DFT results

GGA-PBEsol gives Ba2Pd2Ag (space group C2/c, No. 15) an average Ba-site bond length (15 nearest neighbors) of 3.534 Å.